Computed values

crystal	case	functional	remark	Bader effective charge of tungsten in the ground state [e]	Bader charge on W in the core-hole state, including the charge of the hole [e]	full span of initial-state W 4f7/2 XPS shifts within the set of like atoms (highest − lowest) [eV]
clean W(110)	surface W atom (bonded to 10 W, and to S of the adsorbate; level with the adsorbate-free surface's top heavy atom; one of 2 alike) beside intact adsorbed BuSH, at a coverage of 0.88/nm²	r²SCAN on r²SCAN+rVV10 geometries	at best metastable, as a reacted form is lower	0.14	-0.45	0.06